Calculated properties

compound & space group & functional & remark & calculated onset above band gap [eV] & onset of direct absorption at 10 per μm [eV] & direct absorption at 589 nm [per μm] & efficiency of an ideal solar cell 0.5 μm thick by direct absorption [%] \\
\hline
PrOsH5 & Cmcm & r2SCAN shifted to the HSE06 gap & 4f levels left out & 0.05 & 2.61 & 0.00 & 11.5 \\
Ge5Si11 & P1 & r2SCAN shifted to the HSE06 gap & - & 1.35 & 2.92 & 0.40 & 7.4 \\